{"compound": "HfTiMnCo", "space_group": "F-43m, no. 216", "method": "r2SCAN", "Fermi-level DOS projected onto Hf 5d orbitals (per eV per Hf atom)": 0.21, "Fermi-level DOS projected onto Ti 3d orbitals (per eV per Ti atom)": 0.29, "Fermi-level DOS projected onto Mn 3d orbitals (per eV per Mn atom)": 0.34, "Fermi-level DOS projected onto Co 3d orbitals (per eV per Co atom)": 0.19}
{"compound": "VAlGe", "space_group": "P4/nmm", "method": "r2SCAN", "Fermi-level DOS projected onto V 3d orbitals (per eV per V atom)": 1.21, "Fermi-level DOS projected onto Al 3p orbitals (per eV per Al atom)": 0.15, "Fermi-level DOS projected onto Ge 4s orbitals (per eV per Ge atom)": 0.015, "Fermi-level DOS projected onto Ge 4p orbitals (per eV per Ge atom)": 0.074}
{"compound": "Cs4RbCa3Br12", "space_group": "Im-3m", "method": "r2SCAN+rVV10", "Fermi-level DOS projected onto Ca 3d orbitals (per eV per Ca atom)": 0.011, "Fermi-level DOS projected onto Br 4p orbitals (per eV per Br atom)": 1.28}
{"compound": "Y2Rh3Ga", "space_group": "R-3m, no. 166", "method": "r2SCAN", "Fermi-level DOS projected onto Y 4d orbitals (per eV per Y atom)": 0.36, "Fermi-level DOS projected onto Rh 4d orbitals (per eV per Rh atom)": 0.36, "Fermi-level DOS projected onto Ga 4s orbitals (per eV per Ga atom)": 0.049, "Fermi-level DOS projected onto Ga 4p orbitals (per eV per Ga atom)": 0.35}
{"compound": "ordered Hf0.75Zr0.25Zn", "space_group": "P4/mmm, no. 123", "method": "r2SCAN", "Fermi-level DOS projected onto Hf 5d orbitals (per eV per Hf atom)": 0.31, "Fermi-level DOS projected onto Zr 4d orbitals (per eV per Zr atom)": 0.32, "Fermi-level DOS projected onto Zn 3d orbitals (per eV per Zn atom)": 0.005}
{"compound": "Mg5CuAu4", "space_group": "P4/mmm, no. 123", "method": "r2SCAN", "Fermi-level DOS projected onto Cu 3d orbitals (per eV per Cu atom)": 0.061, "Fermi-level DOS projected onto Au 5d orbitals (per eV per Au atom)": 0.046}
{"compound": "Mo4ZnAlC2", "space_group": "P-6m2", "method": "r2SCAN", "Fermi-level DOS projected onto Mo 4d orbitals (per eV per Mo atom)": 0.76, "Fermi-level DOS projected onto Zn 3d orbitals (per eV per Zn atom)": 0.013, "Fermi-level DOS projected onto Al 3p orbitals (per eV per Al atom)": 0.097, "Fermi-level DOS projected onto C 2p orbitals (per eV per C atom)": 0.049}
{"compound": "Rh2Ga", "space_group": "P6_3/mmc, no. 194", "method": "r2SCAN", "Fermi-level DOS projected onto Rh 4d orbitals (per eV per Rh atom)": 0.78, "Fermi-level DOS projected onto Ga 4s orbitals (per eV per Ga atom)": 0.041, "Fermi-level DOS projected onto Ga 4p orbitals (per eV per Ga atom)": 0.11}